Simulation summary

cubic V₆RhCu (space group Pm-3, #200) was studied in PBEsol with the coupling to phonons, where its Sommerfeld coefficient γ equals 24.26 mJ/(mol K²).

Within PBEsol with the coupling to phonons, trigonal Pb₂La₄I₃ (space group P-3m1, #164) is found to have a Sommerfeld coefficient γ of 7.77 mJ/(mol K²).

tetragonal ScWC₂ (space group I4₁/amd, #141) was studied in PBEsol with the coupling to phonons, where its Sommerfeld coefficient γ equals 4.06 mJ/(mol K²).

orthorhombic ThNbC₂ (space group Pnma, #62) was studied in PBEsol with the coupling to phonons, where its Sommerfeld coefficient γ equals 4.20 mJ/(mol K²).